Simulation summary

r²SCAN gives a germanium atom occupying an antimony lattice site in YGa2Sb [P4/mmm] (1 in 8) a unit-cell parameter a of 4.477 Å, a c lattice constant of 4.322 Å, a mean dopant–neighbour distance over the 12 closest atoms of 3.036 Å and a volumetric strain based on volume per atom of -1.319 %.

r²SCAN gives CoPt2Ni4 [R3m] a unit-cell parameter a of 2.623 Å, a c lattice constant of 43.54 Å, a theoretical density of 13.13 g/cm^3, a mean distance to the closest neighbouring atom of 2.525 Å and a smallest interatomic separation of 2.444 Å.

r²SCAN predicts that V3WMo4 [P4/mmm] has a unit-cell parameter a of 4.366 Å and a c lattice constant of 6.170 Å.

PBEsol predicts that Ca2BiSb2 [C2/m] has a unit-cell parameter a of 9.856 Å, a b-axis lattice constant of 7.674 Å, a c lattice constant of 4.348 Å, a theoretical density of 5.993 g/cm^3, a mean distance to the closest neighbouring atom of 3.176 Å and an average bond length from Ca to its 8 closest atoms of 3.318 Å.